When thermal ALD of RhAl on Al/Rh-terminated RhAl(110) from [RhCl(CO)2]2, then Al(CH3)3 (doses: 10 Pa for 2 s then 100 Pa for 10 s, with 5 s purges) is calculated with a mean-field microkinetic model on r²SCAN+rVV10//rev-vdW-DF2 (worse than guessing on published processes) (remark: this model missed its lab check; growth from the precursor alone may be false; the model has no sink for the precursor's carbon, so any that stays limits growth; saturation is unsure, as dense layers rebuild the surface; self-limited growth, off the film's composition, with solid C favoured), the net Al atom uptake per ALD cycle at 200 °C is 0.17 atoms/nm², the net Rh atom uptake per ALD cycle at 200 °C is 0.36 atoms/nm², the net Al atom uptake per ALD cycle at 300 °C is 2.4 atoms/nm² and the net Rh atom uptake per ALD cycle at 300 °C is 17 atoms/nm².

We ran a mean-field microkinetic model on optB88-vdW//rev-vdW-DF2 (worse than guessing on published processes) on Ni(CH₂CHCH₂)₂/Al(CH₃)₃ thermal ALD of NiAl (Ni(CH₂CHCH₂)₂ dosed first) on Al/Ni-terminated NiAl(110) (doses: 10 Pa for 2 s then 100 Pa for 10 s, with 5 s purges) (remark: this model missed its lab check; growth from the precursor alone may be false; the model has no sink for the precursor's carbon, so any that stays limits growth; no growth of NiAl, with solid C favoured; that may be false, as this functional puts deposition too far uphill; the co-reactant alone keeps depositing its own metal; not yet steady) and found that its net Al atom uptake per ALD cycle at 400 °C is 0.56 atoms/nm² and its net Ni atom uptake per ALD cycle at 400 °C is 0.00 atoms/nm².

We ran a mean-field microkinetic model on r²SCAN+rVV10//rev-vdW-DF2 (worse than guessing on published processes) on thermal ALD of Al3Ti on Al-terminated Al3Ti(110) from Ti(CH3CH(CH3)O)4, then AlH3(N(CH3)3) (doses: 10 Pa for 2 s then 100 Pa for 10 s, with 5 s purges) (remark: this model missed its lab check; the model has no sink for the precursor's carbon, so any that stays limits growth; saturation is unsure, as dense layers rebuild the surface; the cycles deposit an excess of the co-reactant's metal, with solid Al2O3 favoured; the co-reactant alone keeps depositing its own metal) and found that its net Al atom uptake per ALD cycle at 100 °C is 21000 atoms/nm², its net Ti atom uptake per ALD cycle at 100 °C is 0.00 atoms/nm², its net Al atom uptake per ALD cycle at 200 °C is 2.6e+06 atoms/nm², its net Ti atom uptake per ALD cycle at 200 °C is 0.00 atoms/nm², its net Al atom uptake per ALD cycle at 300 °C is 1.2e+07 atoms/nm² and its net Ti atom uptake per ALD cycle at 300 °C is 0.00 atoms/nm².

When thermal ALD of Al₃Sc on Al/Sc-terminated Al₃Sc(111) using ScI₃, Al(CH₃)₂Cl and H₂ in sequence (doses: 10 Pa for 2 s then 100 Pa for 10 s then 100 Pa for 10 s, with 5 s purges) is calculated with a mean-field microkinetic model on RPBE//rev-vdW-DF2 (worse than guessing on published processes) (remark: this model missed its lab check; saturation is unsure, as dense layers rebuild the surface; no growth of Al3Sc, with solid ScCl3 favoured; that may be false, as this functional puts deposition too far uphill), the net Al atom uptake per ALD cycle at 100 °C is 0.00 atoms/nm² and the net Sc atom uptake per ALD cycle at 100 °C is 0.00 atoms/nm².

We ran a mean-field microkinetic model on optB88-vdW//rev-vdW-DF2 (worse than guessing on published processes) on the CpCo(CO)2/purge/Al(CH₃)₃/purge/H₂/purge cycle for thermal CoAl ALD on the Al/Co-terminated CoAl(110) substrate (doses: 10 Pa for 2 s then 100 Pa for 10 s then 100 Pa for 10 s, with 5 s purges) (remark: this model missed its lab check; the model has no sink for the precursor's carbon, so any that stays limits growth; no growth of CoAl, with solid Al2O3 favoured; that may be false, as this functional puts deposition too far uphill; not yet steady) and found that its net Al atom uptake per ALD cycle at 100 °C is 0.00 atoms/nm² and its net Co atom uptake per ALD cycle at 100 °C is 0.0082 atoms/nm².

We ran a mean-field microkinetic model on optB88-vdW//rev-vdW-DF2 (worse than guessing on published processes) on thermally activated (plasma-free) ALD of Al₃Ta on Al₃Ta(110) with Al termination, exposures in the order TaCl₅, AlI₃, H₂ (doses: 10 Pa for 2 s then 100 Pa for 10 s then 100 Pa for 10 s, with 5 s purges) (remark: this model missed its lab check; saturation is unsure, as dense layers rebuild the surface; no growth of Al3Ta; that may be false, as this functional puts deposition too far uphill) and found that its net Al atom uptake per ALD cycle at 300 °C is 0.00 atoms/nm², its net Ta atom uptake per ALD cycle at 300 °C is 0.00 atoms/nm², its net Al atom uptake per ALD cycle at 400 °C is 0.00 atoms/nm² and its net Ta atom uptake per ALD cycle at 400 °C is 0.0077 atoms/nm².

We ran a mean-field microkinetic model on rev-vdW-DF2 (worse than guessing on published processes) on thermal ALD of TiAl on Al-terminated γ-TiAl(110) from TiF4, then AlCl3, then H2 (doses: 10 Pa for 2 s then 100 Pa for 10 s then 100 Pa for 10 s, with 5 s purges) (remark: this model missed its lab check; saturation is unsure, as dense layers rebuild the surface; no growth of TiAl; that may be false, as this functional puts deposition too far uphill) and found that its net Al atom uptake per ALD cycle at 200 °C is 0.00 atoms/nm² and its net Ti atom uptake per ALD cycle at 200 °C is 0.00 atoms/nm².

We ran a mean-field microkinetic model on rev-vdW-DF2 (worse than guessing on published processes) on thermal ALD of CuAl2 on Al-terminated θ-CuAl2(001) from [CuI]3, then Al(CH3)2Cl, then H2 (doses: 10 Pa for 2 s then 100 Pa for 10 s then 100 Pa for 10 s, with 5 s purges) (remark: this model missed its lab check; growth from the precursor alone may be false; saturation is unsure, as dense layers rebuild the surface; no growth of CuAl2, with solid C favoured; that may be false, as this functional puts deposition too far uphill) and found that its net Al atom uptake per ALD cycle at 200 °C is 0.00 atoms/nm² and its net Cu atom uptake per ALD cycle at 200 °C is 0.15 atoms/nm².

When thermal ALD of IrAl on Al/Ir-terminated IrAl(110) from IrCp(CO)2, then AlH3(N(CH3)3) (doses: 10 Pa for 2 s then 100 Pa for 10 s, with 5 s purges) is calculated with a mean-field microkinetic model on RPBE//rev-vdW-DF2 (worse than guessing on published processes) (remark: this model missed its lab check; the model has no sink for the precursor's carbon, so any that stays limits growth; the cycles deposit an excess of the co-reactant's metal, with solid C favoured; the co-reactant alone keeps depositing its own metal), the net Al atom uptake per ALD cycle at 100 °C is 2.5 atoms/nm², the net Ir atom uptake per ALD cycle at 100 °C is 0.00 atoms/nm², the net Al atom uptake per ALD cycle at 200 °C is 2400 atoms/nm², the net Ir atom uptake per ALD cycle at 200 °C is 0.00 atoms/nm², the net Al atom uptake per ALD cycle at 300 °C is 250000 atoms/nm² and the net Ir atom uptake per ALD cycle at 300 °C is 0.083 atoms/nm².

When thermal ALD of RuAl on Al-terminated RuAl(100) from Ru(CO)5, then Al(CH3)3 (doses: 10 Pa for 2 s then 100 Pa for 10 s, with 5 s purges) is calculated with a mean-field microkinetic model on rev-vdW-DF2 (worse than guessing on published processes) (remark: this model missed its lab check; growth from the precursor alone may be false; the model has no sink for the precursor's carbon, so any that stays limits growth; no growth of RuAl, with solid C favoured; that may be false, as this functional puts deposition too far uphill; not yet steady), the net Al atom uptake per ALD cycle at 300 °C is 0.035 atoms/nm² and the net Ru atom uptake per ALD cycle at 300 °C is 0.00 atoms/nm².